DFT-r2SCAN predicts that Ga₆Al₂AsSb₇ in Cm has a formation energy per atom of -0.25 eV atom⁻¹. PET-MAD-S 1.6 (machine-learned potential) gives AuSn₄Sb₃ in Pmn2₁ a formation energy per atom of 0.05 eV atom⁻¹. BEEF-vdW gives BaScAu in P4/nmm (remark: doubtful: it includes the strain energy of another functional's geometry) a formation energy per atom of -0.47 eV atom⁻¹. DFT-HSE06 predicts that Ta₄CoP in P4/mcc (remark: doubtful: it includes the strain energy of another functional's geometry) has a formation energy per atom of -0.47 eV atom⁻¹. DFT-PBEsol predicts that RuRh2Pt in P4mm has a formation energy per atom of 0.00 eV atom⁻¹. DFT-HSE06 predicts that Au₄Si in I-42m (remark: doubtful: it includes the strain energy of another functional's geometry) has a formation energy per atom of -0.02 eV atom⁻¹. SCAN+rVV10 gives MgScGa in P6₃/mmc (remark: doubtful: it includes the strain energy of another functional's geometry) a formation energy per atom of -0.51 eV atom⁻¹. DFT-r2SCAN predicts that TiTaNi2AlSi3 in Pmm2 has a formation energy per atom of -0.37 eV atom⁻¹. DFT-HSE06 gives Sc₈AsP₃Sb₄ in I4/mmm a formation energy per atom of -1.30 eV atom⁻¹. r2SCAN+SOC predicts that La₈Al₂Ge in C2/m (remark: doubtful: it includes the strain energy of another functional's geometry) has a formation energy per atom of -0.34 eV atom⁻¹. rSCAN predicts that In₂AlGaSe₃Te in Pm (remark: doubtful: it includes the strain energy of another functional's geometry) has a formation energy per atom of -0.65 eV atom⁻¹. DFT-r2SCAN predicts that V₈Ga₂PbSi in I4/mmm has a formation energy per atom of -0.14 eV atom⁻¹. DFT-r2SCAN gives La₁₀Co₂InSn in I4/mmm a formation energy per atom of -0.24 eV atom⁻¹. DFT (LDA) gives ZrTaRu in I4mm (remark: doubtful: it includes the strain energy of another functional's geometry) a formation energy per atom of -0.34 eV atom⁻¹. DFT-HSE06 predicts that Au₄Ag₂Li₃ in C2/m has a formation energy per atom of -0.34 eV atom⁻¹. PET-MAD-S 1.6 (machine-learned potential) gives Sr₂Mg₆Sn₃ in P-62m a formation energy per atom of -0.38 eV atom⁻¹. DFT-PBEsol gives Cd₅STeSe₃ in Pm a formation energy per atom of -0.52 eV atom⁻¹. DFT-PBEsol gives ZrW₂Cr₂MoN₆ in P312 a formation energy per atom of -0.68 eV atom⁻¹. DFT-PBEsol predicts that MnPt₂Al₄ in R-3m has a formation energy per atom of -0.76 eV atom⁻¹. PET-OMat-S (machine-learned potential) gives MgScAu₂Si₂ in P-6m2 a formation energy per atom of -0.58 eV atom⁻¹. DFT-HSE06 gives LaPdCuSn₂ in P2₁/m (remark: doubtful: it includes the strain energy of another functional's geometry) a formation energy per atom of -0.78 eV atom⁻¹. r2SCAN+SOC predicts that Zr₃Se₂ in I4/mmm (remark: doubtful: it includes the strain energy of another functional's geometry) has a formation energy per atom of -1.22 eV atom⁻¹. optPBE-vdW gives C-type yttrium oxide (remark: doubtful: it includes the strain energy of another functional's geometry) a formation energy per atom of -3.85 eV atom⁻¹. Experiment gives Y2O3 (Ia-3) a formation enthalpy of -1900 kJ/mol (298 K). optB88-vdW gives Ca₂LaAg₂Al₇ in R-3m (remark: doubtful: it includes the strain energy of another functional's geometry) a formation energy per atom of -0.42 eV atom⁻¹.